Calculated properties

| Compound | Space group | Method | Remark | Enthalpy of formation [eV atom⁻¹] |
|---|---|---|---|---|
| Nb₂TaGeO₈ | Pmm2, #25 | PBE | doubtful: it includes the strain energy of another functional's geometry | -2.2 |